Crystal	Space group	System	Theory	Remark	Result
rhombohedral ZnInGaO₄ (IGZO)	R3m	B incorporated on the Zn sublattice, ordered host, 1×10²⁰ defects per cm³ in charge state +1, excluding free-carrier scattering	PBEsol (partly with r²SCAN force constants) + T-matrix and Boltzmann transport	the same calculation in r2SCAN missed its lab check on dopants that give free carriers; the defect's scattering is probably a little low; the real, disordered material conducts heat much less well	lattice thermal conductivity at 300 K (along c) 14.1 W/(m K)
AlSb	-	Si-on-Al substitution (Si_Al), charge -1, Si relaxed off the site, like an interstitial beside a vacancy, no free-carrier scattering	r²SCAN + T-matrix and Boltzmann transport	this method missed its lab check on dopants that give free carriers; the defect's scattering is probably a little low	lattice thermal conductivity at 300 K (1e17 defects/cm³) 62.2 W/(m K); lattice thermal conductivity at 300 K (1e18 defects/cm³) 57.9 W/(m K); lattice thermal conductivity at 300 K (1e19 defects/cm³) 38.9 W/(m K); lattice thermal conductivity at 300 K (1e20 defects/cm³) 15.0 W/(m K); lattice thermal conductivity at 300 K (1e21 defects/cm³) 5.11 W/(m K)
cubic diamond (C)	-	Cu in an interstitial position (Cu_i), charge -2, 1 unpaired electron, no free-carrier scattering, 1e20 defects/cm³	r²SCAN + T-matrix and Boltzmann transport	this method missed its lab check on dopants that give free carriers; leaves out scattering by the defect's spin or reorientation	lattice thermal conductivity at 300 K (with only the defect's force-constant change, as if it had no mass) 521 W/(m K)
beta-Si3N4	-	Se-on-N substitution (Se_N), 2c (on the threefold axis) N site, charge -1, no free-carrier scattering, 1e20 defects/cm³	HSE06 (partly with r²SCAN force constants) + T-matrix and Boltzmann transport	the same calculation in r2SCAN missed its lab check on dopants that give free carriers; the defect's scattering is probably a little low; may not be converged in the phonon mesh; this method makes the pure crystal's conductivity far too high	lattice thermal conductivity at 300 K (perpendicular to c) 58.2 W/(m K); lattice thermal conductivity at 300 K (along c) 104 W/(m K)
ZnSe	-	N-on-Se substitution (N_Se), charge -1, no free-carrier scattering, 1e20 defects/cm³	r²SCAN + T-matrix and Boltzmann transport	this method missed its lab check on dopants that give free carriers	lattice thermal conductivity at 300 K (with only the defect's mass change) 16.6 W/(m K)
beta-Ga2O3	-	Se-on-O substitution (Se_O), threefold (two octahedral Ga neighbors) O site, charge +2, Se relaxed off the site, no free-carrier scattering, 1e20 defects/cm³, axes b < c < a	PBEsol (partly with r²SCAN force constants) + T-matrix and Boltzmann transport	the same calculation in r2SCAN missed its lab check on dopants that give free carriers; the defect's scattering is probably a little low	lattice thermal conductivity at 300 K (along a) 9.43 W/(m K); lattice thermal conductivity at 300 K (along b) 14.0 W/(m K); lattice thermal conductivity at 300 K (perpendicular to a and b) 12.0 W/(m K)
AlN	-	Cr-on-Al substitution (Cr_Al), charge -1, 4 unpaired electrons, no free-carrier scattering, 1e20 defects/cm³, averaged over directions	HSE06 (partly with r²SCAN force constants) + T-matrix and Boltzmann transport	the same calculation in r2SCAN missed its lab check on dopants that give free carriers; the defect's scattering is probably a little low; leaves out scattering by the defect's spin or reorientation	lattice thermal conductivity at 300 K (free paths limited by boundaries to 20 nm) 28.6 W/(m K); lattice thermal conductivity at 300 K (free paths limited by boundaries to 100 nm) 57.7 W/(m K); lattice thermal conductivity at 300 K (free paths limited by boundaries to 1000 nm) 90.0 W/(m K)
InAs	-	Au-on-In substitution (Au_In), neutral, 2 unpaired electrons, 1e20 defects/cm³	HSE06 (partly with r²SCAN force constants) + T-matrix and Boltzmann transport	the same calculation in r2SCAN missed its lab check; leaves out scattering by the defect's spin or reorientation; from a small supercell, whose images affect the defect strongly	lattice thermal conductivity at 300 K (with only the defect's mass change) 19.7 W/(m K); lattice thermal conductivity at 300 K (with only the defect's force-constant change) 10.1 W/(m K)
GaAs	-	C in an interstitial position (C_i), neutral, 2 unpaired electrons	PBEsol (partly with r²SCAN force constants) + T-matrix and Boltzmann transport	the same calculation in r2SCAN missed its lab check; leaves out scattering by the defect's spin or reorientation; from a small supercell, whose images affect the defect strongly	lattice thermal conductivity at 300 K (1e17 defects/cm³) 35.9 W/(m K); lattice thermal conductivity at 300 K (1e18 defects/cm³) 35.4 W/(m K); lattice thermal conductivity at 300 K (1e19 defects/cm³) 31.8 W/(m K); lattice thermal conductivity at 300 K (1e20 defects/cm³) 20.9 W/(m K); lattice thermal conductivity at 300 K (1e21 defects/cm³) 9.45 W/(m K)
3C-SiC	-	Ti-on-C substitution (Ti_C), charge +1, 1 unpaired electron, Ti relaxed off the site, like an interstitial beside a vacancy, no free-carrier scattering, 1e20 defects/cm³	r²SCAN + T-matrix and Boltzmann transport	this method missed its lab check on dopants that give free carriers; leaves out scattering by the defect's spin or reorientation; may not be converged in the phonon mesh	lattice thermal conductivity at 300 K (with only the defect's mass change) 303 W/(m K)
wurtzite ZnO	P63mc	N on O's site, charge +1, 2 unpaired electrons, no free-carrier scattering, averaged over directions	PBEsol (partly with r²SCAN force constants) + T-matrix and Boltzmann transport	the same calculation in r2SCAN missed its lab check on dopants that give free carriers; the defect's scattering is probably a little low; leaves out scattering by the defect's spin or reorientation; from a small supercell, whose images affect the defect strongly; sensitive to a small gap between the defect's levels	lattice thermal conductivity at 300 K (1e17 defects/cm³) 46.4 W/(m K); lattice thermal conductivity at 300 K (1e18 defects/cm³) 46.2 W/(m K); lattice thermal conductivity at 300 K (1e19 defects/cm³) 44.5 W/(m K); lattice thermal conductivity at 300 K (1e20 defects/cm³) 34.6 W/(m K); lattice thermal conductivity at 300 K (1e21 defects/cm³) 15.9 W/(m K)
ZnTe	-	Sn-on-Zn substitution (Sn_Zn), neutral, Sn relaxed off the site, like an interstitial beside a vacancy, 1e20 defects/cm³	PBEsol (partly with r²SCAN force constants) + T-matrix and Boltzmann transport	the same calculation in r2SCAN missed its lab check	lattice thermal conductivity at 300 K (free paths limited by boundaries to 20 nm) 2.05 W/(m K); lattice thermal conductivity at 300 K (free paths limited by boundaries to 100 nm) 3.53 W/(m K); lattice thermal conductivity at 300 K (free paths limited by boundaries to 1000 nm) 5.90 W/(m K)
baddeleyite-type HfO2	-	Fe in an interstitial position (Fe_i), charge +2, 2 unpaired electrons, no free-carrier scattering, 1e20 defects/cm³, axes a < b < c	PBEsol (partly with r²SCAN force constants) + T-matrix and Boltzmann transport	the same calculation in r2SCAN missed its lab check on dopants that give free carriers; the defect's scattering is probably a little low; leaves out scattering by the defect's spin or reorientation; the host's anharmonic force constants fit less well than usual; sensitive to a small gap between the defect's levels	lattice thermal conductivity at 300 K (along a) 10.8 W/(m K); lattice thermal conductivity at 300 K (along b) 12.4 W/(m K); lattice thermal conductivity at 300 K (perpendicular to a and b) 9.42 W/(m K)
c-BN	-	Ti in an interstitial position (Ti_i), neutral, 1e20 defects/cm³	HSE06 (partly with r²SCAN force constants) + T-matrix and Boltzmann transport	the same calculation in r2SCAN missed its lab check; from a small supercell, whose images affect the defect strongly	lattice thermal conductivity at 300 K (free paths limited by boundaries to 20 nm) 47.9 W/(m K); lattice thermal conductivity at 300 K (free paths limited by boundaries to 100 nm) 97.7 W/(m K); lattice thermal conductivity at 300 K (free paths limited by boundaries to 1000 nm) 162 W/(m K)
Si	-	Ta in an interstitial position (Ta_i), charge +2, 3 unpaired electrons, no free-carrier scattering, 1e20 defects/cm³	r²SCAN + T-matrix and Boltzmann transport	this method missed its lab check on dopants that give free carriers; leaves out scattering by the defect's spin or reorientation	lattice thermal conductivity at 300 K (with only the defect's force-constant change, as if it had no mass) 109 W/(m K)
wurtzite BeO	P63mc	C-on-Be substitution (C_Be), charge -2, C relaxed off the site, like an interstitial beside a vacancy, no free-carrier scattering, 1e20 defects/cm³, averaged over directions	r²SCAN + T-matrix and Boltzmann transport	this method missed its lab check on dopants that give free carriers; the defect's scattering is probably a little low	lattice thermal conductivity at 300 K (free paths limited by boundaries to 20 nm) 35.5 W/(m K); lattice thermal conductivity at 300 K (free paths limited by boundaries to 100 nm) 63.8 W/(m K); lattice thermal conductivity at 300 K (free paths limited by boundaries to 1000 nm) 93.4 W/(m K)
alpha-Al2O3	-	S-on-O substitution (S_O), charge +4, S relaxed off the site, like an interstitial beside a vacancy, no free-carrier scattering, 1e20 defects/cm³, averaged over directions	r²SCAN + T-matrix and Boltzmann transport	this method missed its lab check on dopants that give free carriers	lattice thermal conductivity at 300 K (with only the defect's mass change) 38.3 W/(m K)
InN	-	C-on-In substitution (C_In), charge +1, C relaxed off the site, no free-carrier scattering, 1e20 defects/cm³	HSE06 (partly with r²SCAN force constants) + T-matrix and Boltzmann transport	the same calculation in r2SCAN missed its lab check on dopants that give free carriers; the defect's scattering is probably a little low; from a small supercell, whose images affect the defect strongly; rough, as an atom is too loosely held to be harmonic	lattice thermal conductivity at 300 K (perpendicular to c) 19.2 W/(m K); lattice thermal conductivity at 300 K (along c) 25.1 W/(m K)
GaSb	-	H in an interstitial position (H_i), charge +1, no free-carrier scattering	r²SCAN + T-matrix and Boltzmann transport	this method missed its lab check on dopants that give free carriers; the defect's scattering is probably a little low; rough, as an atom is too loosely held to be harmonic	lattice thermal conductivity at 300 K (1e17 defects/cm³) 36.2 W/(m K); lattice thermal conductivity at 300 K (1e18 defects/cm³) 36.0 W/(m K); lattice thermal conductivity at 300 K (1e19 defects/cm³) 34.3 W/(m K); lattice thermal conductivity at 300 K (1e20 defects/cm³) 25.9 W/(m K); lattice thermal conductivity at 300 K (1e21 defects/cm³) 12.5 W/(m K)
GaN	-	Zn in an interstitial position (Zn_i), neutral, 1e20 defects/cm³, averaged over directions	HSE06 (partly with r²SCAN force constants) + T-matrix and Boltzmann transport	the same calculation in r2SCAN missed its lab check	lattice thermal conductivity at 300 K (with only the defect's force-constant change, as if it had no mass) 117 W/(m K)
cubic BAs	-	Co in an interstitial position (Co_i), charge +1, 2 unpaired electrons, no free-carrier scattering, 1e20 defects/cm³	PBEsol (partly with r²SCAN force constants) + T-matrix and Boltzmann transport	the same calculation in r2SCAN missed its lab check on dopants that give free carriers; leaves out scattering by the defect's spin or reorientation; from a small supercell, whose images affect the defect strongly	lattice thermal conductivity at 300 K (free paths limited by boundaries to 20 nm) 17.5 W/(m K); lattice thermal conductivity at 300 K (free paths limited by boundaries to 100 nm) 43.9 W/(m K); lattice thermal conductivity at 300 K (free paths limited by boundaries to 1000 nm) 85.2 W/(m K)